First-principles data

| crystal | space group | case | theory | remark | result |
|---|---|---|---|---|---|
| ordered In0.5Ga0.5Ag3 | P4/mmm, #123 | - | GGA-PBEsol | doubtful | refractive index at 589 nm 0.744; extinction coefficient at 193 nm 1.592 |
| NiAs-type MgTe | P63/mmc | Ge substituting for Te, 2.78% Ge | vdW-DF-cx | - | net spin moment of the cell 2 μB; largest spin moment on one atom 0.826 μB |
| Al2GeTe | I-42d, #122 | - | r²SCAN | - | hole mass (harmonic mean over directions) 0.232 m_e; shear modulus (Hill average) 32.97 GPa; Young's modulus (Hill average) 82.65 GPa; elastic constant C11 85.58 GPa; elastic constant C12 40.87 GPa; elastic constant C13 40.31 GPa |
| Al2As3In2P | P3m1, #156 | - | PET-OMAD-S (machine-learned potential) | - | volume 24.8 Å³ per atom |
| Ba2NiTe4O10Cl2 | P-1 | - | r2SCAN+rVV10 | - | largest spin moment on one atom 1.653 μB |
| C2SeTeZr4 | P-6m2, #187 | (11-20)-oriented surface, 8.7 Å film | r2SCAN+SOC | doubtful: it includes the strain energy of another functional's geometry | surface energy 1.82 J/m² |
| HfN3Zr2 | P-6m2, #187 | neutral native N interstitial (N(i)), 48-atom cell, from the pure elements | GGA-PBEsol | - | formation energy 2.78 eV |
| CoAuAgSn2 | P3m1 | (11-20) surface, 8.7 Å film | PBEsol+DMFT | - | calculated band gap 0.00 eV |
| AlS2Sn | R-3m, #166 | (11-20)-oriented surface, 8.6 Å film | HSE | - | density of states within about 0.2 eV of the Fermi level 0.166 states/eV per atom |
| Sn2Ge3Si3 | Amm2 | As substituting for Sn, 1 in 8 | optB88-vdW | doubtful: it includes the strain energy of another functional's geometry | substitution energy 0.27 eV |
| 2H-TaS2 | P63/mmc | Te substituting for S, 1 in 16 | HSE06+D3(BJ) | doubtful: the cells may differ in a second way, such as a distortion that only some of them made, so their differences needn't come from the stated change | substitution energy 1.16 eV |
| ordered Ga0.5Al0.5N | Pna21, #33 | (010)-oriented surface, 12.6 Å film | HSE | - | calculated smallest direct gap 3.809 eV |
| Sb2SeTe2 | P2/m | sheet, 3 layers | HSE06+D3 | - | mean distance to the nearest neighbour 2.881 Å; height between the outermost atoms 27.84 Å; mean spacing of the layers 10.18 Å |
| Al4Ca3O10Sr | P1, #1 | - | GGA-PBEsol | doubtful: the cell and its end members may not have kept one structure | energy of mixing from Ca2Al2O5 and Sr2Al2O5 in the Ima2 structure 3.260 meV/atom |
| GaIrSc | Pnma, #62 | (100)-oriented surface, 12.6 Å film | r2SCAN+rVV10 | - | density of states within about 0.2 eV of the Fermi level 0.601 states/eV per atom |
| Br2Hg | P-3m1, #164 | isolated sheet, 3 layers | DFT-LDA | - | electron affinity 5.46 eV |
| Al2BP3 | - | (100)-oriented film, about 7 Å thick (on the ordered crystal's own axes), with N for the outermost P | HSE | - | calculated band gap 1.38 eV |
| Cu5Ru | C2/m, #12 | neutral vacancy on the Cu sublattice (V(Cu)) (next to 12 Cu), 30-atom cell | r2SCAN+D3(BJ) | - | density of states within about 0.4 eV of the Fermi level 0.504 states/eV per atom |
| AgAs2 | P21/c, #14 | (001)-oriented surface, 11.6 Å film | GGA-PBEsol | - | surface energy 0.85 J/m² |
| Mo3Nb2Si10 | Fmmm, #69 | - | r²SCAN | - | volume 13.9 Å³ per atom |
| BeCd3Se3Te | R3m, #160 | - | PBEsol+D3(BJ) | doubtful: it includes the strain energy of another functional's geometry | energy of mixing from BeCd3Se4 and BeCd3Te4 in the P-43m structure 13.89 meV/atom |
| In2Al3P2As3 | Cm | Hg substituting for Al (next to 1 As and 3 P), 1 in 15 | r²SCAN | - | substitution energy 2.31 eV |
| Pt3Se7TaTe | Pm, #6 | isolated sheet, 1 layer | r2SCAN+D3(BJ) | - | calculated band gap 0.00 eV |
| Pb4S7Sn3 | C2, #5 | Ga at the Pb position (Ga(Pb)) (site 3 of 4), 1 in 8 | GGA-PBEsol | - | lattice constant a 7.088 Å; lattice constant b 28.66 Å; lattice constant c 4.086 Å; mean distance from the doped site to its 6 nearest neighbours 2.790 Å; change in volume per atom -2.118 % |